(11$\bar{2}$0)-oriented CdGaSbTe surface (R3m, No. 160), 8.8-Å-thick slab; DFT (PBEsol); computed VBM–CBM gap: 1.08 eV